First-principles data

When the step (edge ∥ [011]) on the (100) surface (Al termination) of NiAl [Pm-3m, no. 221] (unreconstructed, one layer high, from the vicinal (2 -1 1) surface with terraces 4.0 Å wide, lowest-energy edge termination in PBEsol at midway chemical potentials, whose least coordinated atom is Al with 6 neighbours, stoichiometric, for the Al atom with 10 neighbours within 2.98 Å) is calculated with PBEsol, the outward displacement from the bulk site (normal to the vicinal surface) is 0.06 Å and the mean change in its bond lengths from the bulk is 1.7 %.

We ran r2SCAN on a (100)-oriented HfO2 surface [P21/c, no. 14] (baddeleyite structure, axes a < b < c, β = 100°, 20.2 Å slab, relaxed in the 1×1 cell, cut between atomic planes 0.72 Å apart, with O outermost on both sides, for the O atom 1.78 Å below the outermost atom) and found that its outward displacement from the bulk site is 0.06 Å, its lateral displacement from the bulk site is 0.02 Å, its Bader charge is -1.38 e and its shortest O-Hf distance is 2.179 Å.

We ran PBEsol on the [1-10] step on the (110) surface of Mo [Im-3m, no. 229] (unreconstructed, one layer high, from the vicinal (9 9 -2) surface with terraces 14.1 Å wide, for the Mo atom with 7 neighbours within 3.25 Å) and found that its outward displacement from the bulk site (normal to the vicinal surface) is -0.21 Å, its mean change in its bond lengths from the bulk is -4.2 % and its centre of its occupied d states (relative to the Fermi level) is -2.08 eV.

We ran r2SCAN on a (110)-oriented FeAl surface [Pm-3m, no. 221] (16.1 Å slab, relaxed in the 1×1 cell, cut between atomic planes 2.01 Å apart, with Fe and Al outermost on both sides, for the Fe atom 0.47 Å below the outermost atom) (remark: a lower, probably false magnetic state was set aside) and found that its outward displacement from the bulk site is -0.13 Å, its lateral displacement from the bulk site is 2.46 Å, its Bader charge is -1.38 e and its shortest Fe-Fe distance is 2.301 Å.

We ran r2SCAN on a (211)-oriented Ir surface [Fm-3m, no. 225] (15.7 Å slab, relaxed in the 1×1 cell, cut between atomic planes 0.78 Å apart, for the Ir atom 2.22 Å below the outermost atom) and found that its outward displacement from the bulk site is -0.02 Å, its lateral displacement from the bulk site is 0.02 Å, its Bader charge is 0.06 e and its shortest Ir-Ir distance is 2.605 Å.

When a (100)-oriented RuSi surface [Pm-3m, no. 221] (17.5 Å slab, relaxed in the 1×1 cell, cut between atomic planes 1.46 Å apart, with Ru outermost on one side and Si on the other, on the side cut with Ru outermost, for the outermost Ru atom) is calculated with r2SCAN (remark: r2SCAN probably overstates the clean faces' magnetism), the outward displacement from the bulk site is -0.14 Å, the lateral displacement from the bulk site is 0.00 Å, the Bader charge is -0.83 e and the shortest Ru-Si distance is 2.384 Å.

When the [001] step on the (110) surface of Cu [Fm-3m, no. 225] (unreconstructed, one layer high, from the vicinal (650) surface with terraces 13.9 Å wide, for the Cu atom with 6 neighbours within 3.03 Å) is calculated with PBEsol, the outward displacement from the bulk site (normal to the vicinal surface) is -0.15 Å, the mean change in its bond lengths from the bulk is -2.7 % and the centre of its occupied d states (relative to the Fermi level) is -2.30 eV.

We ran r2SCAN on a (10-10)-oriented Al2O3 surface [R-3c, no. 167] (corundum-type structure, 12.4 Å slab, relaxed in the 1×1 cell, cut between atomic planes 1.15 Å apart, with O outermost on both sides, for the Al atom 0.53 Å below the outermost atom) (remark: may depend on the slab's thickness) and found that its outward displacement from the bulk site is -0.27 Å, its lateral displacement from the bulk site is 0.13 Å, its Bader charge is 2.46 e and its shortest Al-O distance is 1.719 Å.

We ran r2SCAN on a (0001)-oriented Ni2Al3 surface [P-3m1, no. 164] (D513 structure, 19.4 Å slab, relaxed in the 1×1 cell, cut between atomic planes 1.44 Å apart, with Al outermost on both sides, for the Ni atom 0.90 Å below the outermost atom) and found that its outward displacement from the bulk site is 0.04 Å, its lateral displacement from the bulk site is 0.00 Å, its Bader charge is -2.31 e and its shortest Ni-Al distance is 2.409 Å.

When the step along [1-10] on the (110) surface of MoSi2 (C11b structure, unreconstructed, one layer high, from the vicinal (1 1 -1) surface with terraces 7.8 Å wide, third lowest-energy edge termination in PBEsol at midway chemical potentials, whose least coordinated atom is Mo with 5 neighbours, with 1 fewer Si atom per period than the crystal and its terraces would have, for the Si atom with 7 neighbours within 3.13 Å) is calculated with PBEsol, the outward displacement from the bulk site (normal to the vicinal surface) is -0.09 Å and the mean change in its bond lengths from the bulk is -1.2 %.

When a (110)-oriented ZrC surface [Fm-3m, no. 225] (16.7 Å slab, relaxed in the 1×1 cell, cut between atomic planes 1.67 Å apart, with Zr and C outermost on both sides, for the C atom 1.47 Å below the outermost atom) is calculated with r2SCAN, the outward displacement from the bulk site is 0.10 Å, the lateral displacement from the bulk site is 0.00 Å, the Bader charge is -1.99 e and the shortest C-Zr distance is 2.196 Å.

When the (111) surface of NaCl [Fm-3m] (16.2 Å slab, relaxed in the 1×1 cell, cut between atomic planes 1.62 Å apart, with Na outermost on one side and Cl on the other, on the side cut with Cl outermost, for the Na atom 1.42 Å below the outermost atom) is calculated with r2SCAN (remark: may depend on the slab's thickness), the outward displacement from the bulk site is 0.26 Å, the lateral displacement from the bulk site is 0.00 Å, the Bader charge is 0.87 e, the shortest Na-Cl distance is 2.69 Å and the atomic magnetic moment is 0.00 μB.

We ran PBEsol on the close-packed ledge of type A, with a fourfold microfacet, on (111)-oriented surfaces of Ag [Fm-3m, no. 225] (unreconstructed, one layer high, from the vicinal (557) surface with terraces 14.1 Å wide, mean over the Ag atoms with 9 neighbours within 3.44 Å) and found that its outward displacement from the bulk site (normal to the vicinal surface) is -0.02 Å, its mean change in its bond lengths from the bulk is -0.5 % and its centre of its occupied d states (relative to the Fermi level) is -4.14 eV.

We ran PBEsol on the step along [011] on the (100) surface of TiN [Fm-3m] (unreconstructed, one layer high, from the vicinal (3 -1 1) surface with terraces 4.5 Å wide, lowest-energy edge termination in PBEsol at midway chemical potentials, whose least coordinated atom is N with 3 neighbours, with 0.5 more N atoms per period than the crystal and its terraces would have, for the Ti atom with 5 neighbours within 2.53 Å) and found that its outward displacement from the bulk site (normal to the vicinal surface) is -0.10 Å, its mean change in its bond lengths from the bulk is -4.2 % and its centre of its occupied d states (relative to the Fermi level) is -3.79 eV.

When the (103) surface of WSi2 [I4/mmm] (C11b structure, 16.2 Å slab, relaxed in the 1×1 cell, cut between atomic planes 2.00 Å apart, with W and Si outermost on both sides, for the W atom 0.16 Å below the outermost atom) is calculated with r2SCAN, the outward displacement from the bulk site is -0.11 Å, the lateral displacement from the bulk site is 0.00 Å, the Bader charge is 0.02 e and the shortest W-Si distance is 2.497 Å.

When the [010] step on the (100) surface of Al [Fm-3m, no. 225] (unreconstructed, one layer high, from the vicinal (301) surface with terraces 6.0 Å wide, for the Al atom with 8 neighbours within 3.41 Å) is calculated with PBEsol, the outward displacement from the bulk site (normal to the vicinal surface) is 0.00 Å and the mean change in its bond lengths from the bulk is -0.2 %.